DFT results

SnSi2CGe2 [P3m1, #156], +1% biaxial strain parallel to (0001)
functional: PET-MAD-S 1.6+D3(BJ) (machine-learned potential)
energy relative to the unstrained structure: 2.429 meV atom⁻¹
mean in-plane normal stress in the tension-positive convention: 1.992 GPa

BaSrTi2O6 [Imm2], +1.5% biaxial strain in the (001) plane, other dimensions held
functional: rigid-ion Morse (force field)
remark: doubtful
energy relative to the unstrained structure: 6.759 meV atom⁻¹
mean in-plane normal stress in the tension-positive convention: 5.588 GPa

TiW [Pm-3m, #221], -1.2% axial strain in the [111] direction
functional: SevenNet-0 (machine-learned potential)
energy relative to the unstrained structure: 0.874 meV atom⁻¹
longitudinal stress in uniaxial tension (+) or compression (−): -1.492 GPa

Zn2Sc3AlO8 [R-3m, #166], +1% biaxial strain parallel to (0001)
functional: rigid-ion Morse (force field)
energy relative to the unstrained structure: 2.268 meV atom⁻¹
mean in-plane normal stress in the tension-positive convention: 3.169 GPa

Ni5Au3 [I4/mmm, #139], -3% biaxial (110) strain at constant perpendicular cell length
functional: SevenNet-0 (machine-learned potential)
energy relative to the unstrained structure: 34.12 meV atom⁻¹
mean in-plane normal stress in the tension-positive convention: -14.44 GPa

ZnV2O6 [C2], +0.75% biaxial strain in the (001) plane
functional: PBE
remark: doubtful: it includes the strain energy of another functional's geometry
energy relative to the unstrained structure: -1.614 meV atom⁻¹

Cd3Mg3S5Te [P3m1, #156], [0001], [1-100] shear strain component = +4.5%
functional: MACE-MPA-0+D3(BJ) (machine-learned potential)
energy relative to the unstrained structure: 1.024 meV atom⁻¹
tangential stress: 0.241 GPa

ordered GaSe0.625S0.375 [Cm, #8], -3.6% biaxial strain parallel to (100)
functional: r2SCAN+D3(BJ)
remark: doubtful
energy relative to the unstrained structure: 28.23 meV atom⁻¹